pristine AlN(10-10), C atom (bonded to 2 F and C, and to N of the surface) of intact adsorbed hexafluorobutadiene, coverage 1.08 per nm²
functional: r²SCAN+rVV10
remark: at best metastable, as a reacted form is lower
minimum C–F bond length: 1.36 Å
max. C-F bond distance: 1.41 Å
bond length d(C-C): 1.57 Å
d(C–N_surf): 1.42 Å
height above the topmost non-hydrogen atom of the adsorbate-free surface: 1.5 Å